DFT results

Calculations on CuGeTe2 [I-42d] with r²SCAN yield a volumetric mass density of 5.55 g cm⁻³, an E_compound − E_competing phases of 131 meV/atom, an energy of cohesion of 3.06 eV atom⁻¹ and a DOS at the Fermi level of 0.84 per eV per atom.

Calculations on AgSiTe2 [P43212] with r2SCAN+rVV10 yield a cell volume per atom of 30 A^3/atom.